First-principles data

the reaction Mo(CO)* → Mo* + CO* on Mo(110); harmonic transition-state theory on RPBE//rev-vdW-DF2; log10 k_fwd (s⁻¹) at 200 °C 12.6; log10 k_fwd (s⁻¹) at 300 °C 12.9; log10 k_fwd (s⁻¹) at 400 °C 13.1; log10 k_b (s⁻¹ per site, unit coverages) at 300 °C 13.1
elementary step CO2* → CO* + O* on O-covered Ru(10-15) with 8.9 preadsorbed O atoms per nm², 1.35 nm² surface supercell; harmonic transition-state theory on RPBE//rev-vdW-DF2 (remark: the barrier may be too high, as the path starts above the reactants' lowest state; the layer rearranges into a higher form than its reference, and a lower one may exist; the search may have missed a lower arrangement of the layer; the reactant is unbound in this method, so this means little); log10 k_fwd (s⁻¹) at 200 °C -2.3; log10 k_fwd (s⁻¹) at 300 °C 0.1; log10 k_fwd (s⁻¹) at 400 °C 1.8